DFT results

formula & case & functional & remark & core-level C 1s binding-energy shift (relative to C bonded to H, O and 2 C in gaseous AlMe2(OiPr), after adding the adsorbate-free surface's work function) [eV] & initial-state part of the C 1s shift (relative to C bonded to H, O and 2 C in gaseous AlMe2(OiPr), after adding the adsorbate-free surface's work function) [eV] & final-state (screening) part of the C 1s shift (relative to C bonded to H, O and 2 C in gaseous AlMe2(OiPr), after adding the adsorbate-free surface's work function) [eV] \\
\hline
clean (0001) surface of ruthenium & C atom (bonded to H, O and 2 C) of intact adsorbed AlMe2(OiPr), adsorbed at a surface density of 0.99 × 10¹⁴ per cm² & r2SCAN ΔSCF on r2SCAN+rVV10 geometries & not checked against measurements; at best metastable, as a reacted form is lower & -0.73 & 1.72 & -2.45 \\